When rocksalt TiC is calculated with PBEsol, the density of states within about 0.4 eV of the Fermi level is 0.161 states/eV per atom.
We ran PBE+D3(BJ) on Au₄C₂N₃F₃ [P6̄2m, No. 189] (remark: doubtful) and found that its density of states within about 0.4 eV of the Fermi level is 0.554 states/eV per atom.
We ran PBE on MgNiCr₄O₈ [F4̄3m, No. 216] (remark: doubtful) and found that its density of states within about 0.4 eV of the Fermi level is 0.324 states/eV per atom, its spin polarisation near the Fermi level is 99.17 % and its largest spin moment on one atom is 2.775 μB.
When HfWV₂O₈ [Cmmm, No. 65] (AFM, alternating (110) planes) is calculated with LDA, the density of states within about 0.4 eV of the Fermi level is 0.553 states/eV per atom and the largest spin moment on one atom is 1.457 μB.
When rhombohedral Sb [R3̄m, No. 166] is calculated with optB86b-vdW (remark: doubtful), the density of states within about 0.4 eV of the Fermi level is 0.171 states/eV per atom.
When La₄B₂N₅ [C2/m, No. 12] (-0.8% [100] uniaxial strain) is calculated with WC, the density of states within about 0.4 eV of the Fermi level is 0.143 states/eV per atom.
We ran optB88-vdW on Co₂Ni₃Si₁₀ [Immm, No. 71] (+2.4% [010] uniaxial strain) and found that its density of states within about 0.4 eV of the Fermi level is 0.174 states/eV per atom.
We ran LDA on Zr₆C₅N [C2/m, No. 12] and found that its density of states within about 0.4 eV of the Fermi level is 0.180 states/eV per atom.
When In4Ga4Se6TeS [Amm2] is calculated with PBEsol, the density of states within about 0.4 eV of the Fermi level is 0.058 states/eV per atom.
We ran LDA on TaNb₄VN₆ [P6̄, No. 174] (+1% [11̄00] uniaxial strain) and found that its density of states within about 0.4 eV of the Fermi level is 0.232 states/eV per atom.
We ran LAK on ordered W₀.₅Mo₀.₅Ge₀.₅Si₁.₅ [P4mm, No. 99] (under biaxial strain of +3.6% in the (001) plane) and found that its density of states within about 0.4 eV of the Fermi level is 0.100 states/eV per atom.
We ran TPSS on orthorhombic perovskite SrRuO₃ (under biaxial strain of +1.2% in the (100) plane) and found that its density of states within about 0.4 eV of the Fermi level is 0.854 states/eV per atom.